Simulation summary

* NH$_{2}$NH adsorbed on Ir(111) already carrying 2.9 CH$_{2}$CHCH$_{2}$ adsorbates per square nanometre, 1.03 nm² cell: rev-vdW-DF2 (remark: this method missed its lab check on clean surfaces; the layer rearranges into a higher form than its reference, and a lower one may exist) formation energy (reference species: NH$_{3}$(g), H$_{2}$(g)) 0.86 eV, shift in adsorption energy vs. the clean surface (positive if weaker) 0.52 eV
* a Si vacancy near the interface of nitrided SiO2 on the polar faces of 4H-SiC, 3.2 Å into the 4H-SiC from interface 1, the Si face, (0001), of 4H-SiC against nitrided SiO2, at a site bonded to 4 C, Fermi level at the VBM of 4H-SiC, against Si: r2SCAN meta-GGA (remark: one site in one model; not checked against measurements) formation energy of the -1 charge state 8.07 eV, formation energy of the -2 charge state 9.78 eV, formation energy of the -3 charge state 12.19 eV, formation energy of the -4 charge state 15.07 eV